DFT results

Au3CuCl4 [No. 121], on the lattice of Ag3CuCl4 by r2SCAN → lowest Γ-point phonon frequency excluding acoustic modes (imaginary reported as negative) -81.65 1/cm
Ga5P4Sb [No. 44] by HSE06 → computed minimum direct band gap 1.419 eV
SrBiAs [No. 63] by HSE06 → computed E_gap 0.00 eV
Ti5Pt3 [No. 65] by PET-MAD-S 1.6 (machine-learned potential) → G_Hill 37.11 GPa, Young's modulus (Voigt–Reuss–Hill average) 103.4 GPa, ν_H 0.392, polycrystalline P-wave velocity 4.401 km/s, v_t (polycrystal) 1.851 km/s, Debye temperature from elastic constants 248.4 K